V_O near the interface of m-ZrO2 (001) over amorphous SiO2, 1.9 Å into the amorphous SiO2 from interface 2, at a site bonded to 2 Si
functional: r2SCAN
remark: one site in one model; a metastable level in HSE06; the same calculation in HSE06 missed its lab check
height of the +1/0 charge-state transition level above the valence band maximum of monoclinic ZrO2: 0.56 eV